DFT results

crystal	symmetry	system	theory	remark	result
Pt-Ag-Cu compound PtAgCu<sub>2</sub>	Pmm2	(110) surface, t<sub>film</sub> = 8.8 Å	DFT (LDA)	doubtful	DOS within ~0.2 eV of E<sub>F</sub> 0.409 states/eV per atom
ZrTiSi4	Amm2	(010) surface, 5.4 Å film	DFT (LDA)	-	DOS within ~0.2 eV of E<sub>F</sub> 0.830 states/eV per atom
holmium sulfide HoS	Fm-3m	(110) surface, t<sub>film</sub> = 3.9 Å	DFT (PBE)	doubtful	DOS within ~0.2 eV of E<sub>F</sub> 1.978 states/eV per atom
lithium zinc germanide Li<sub>2</sub>ZnGe	F-43m	(110) surface, t<sub>film</sub> = 8.6 Å	DFT (LDA)	-	DOS within ~0.2 eV of E<sub>F</sub> 0.091 states/eV per atom
Pd-Ni compound Pd<sub>2</sub>Ni<sub>3</sub>	C2/m	-	DFT (PBE)	-	DOS within ~0.2 eV of E<sub>F</sub> 1.620 states/eV per atom; spin polarisation of the electronic states near the Fermi level -80.25 %; largest local magnetic moment (spin contribution) 0.769 Bohr magnetons
Cu-Al compound Cu<sub>2</sub>Al<sub>5</sub>	P-1	(010) surface, t<sub>film</sub> = 17.0 Å	DFT (PBE)	-	DOS within ~0.2 eV of E<sub>F</sub> 0.407 states/eV per atom
gold gallium telluride AuGaTe<sub>2</sub>	P3m1	-	optB88-vdW	-	DOS within ~0.2 eV of E<sub>F</sub> 0.335 states/eV per atom
Ni-Zn compound NiZn	-	(110)-oriented film, approximately 12 Å thick	DFT (LDA)	doubtful	DOS within ~0.2 eV of E<sub>F</sub> 0.413 states/eV per atom
RuO2	P42/mnm	-	DFT (PBE)	-	DOS within ~0.2 eV of E<sub>F</sub> 0.556 states/eV per atom
Mg4PdZn	C2/m	(100) surface, 15.1 Å film	DFT (PBEsol)	-	DOS within ~0.2 eV of E<sub>F</sub> 0.304 states/eV per atom
FeB-type MnB	Pnma	(001) surface, 8.1 Å film	DFT (PBE)	-	DOS within ~0.2 eV of E<sub>F</sub> 0.633 states/eV per atom; spin polarisation of the electronic states near the Fermi level 30.54 %; largest local magnetic moment (spin contribution) 2.262 Bohr magnetons
zirconium platinum silicide ZrPtSi<sub>2</sub>	Pmn2<sub>1</sub>	(100) surface, t<sub>film</sub> = 4.1 Å	DFT (PBEsol)	-	DOS within ~0.2 eV of E<sub>F</sub> 0.455 states/eV per atom
tetrataenite (NiFe)	-	(110) surface, t<sub>film</sub> = 8.9 Å	DFT (PBEsol)	-	DOS within ~0.2 eV of E<sub>F</sub> 0.857 states/eV per atom; largest local magnetic moment (spin contribution) 2.974 Bohr magnetons
vanadium aluminum oxide VAlO<sub>3</sub>	R-3	(0001) surface, t<sub>film</sub> = 18.2 Å	DFT (r2SCAN)	-	DOS within ~0.2 eV of E<sub>F</sub> 0.414 states/eV per atom; spin polarisation of the electronic states near the Fermi level 100 %; largest local magnetic moment (spin contribution) 1.825 Bohr magnetons
Ni2GeSi	P21	(001) surface, 9.1 Å film	DFT (PBE)	-	DOS within ~0.2 eV of E<sub>F</sub> 0.304 states/eV per atom
ordered HfTe<sub>1.5</sub>S<sub>1.5</sub>	Pm	nanosheet, 2L	PBE+D3(BJ)	doubtful	DOS within ~0.2 eV of E<sub>F</sub> 0.162 states/eV per atom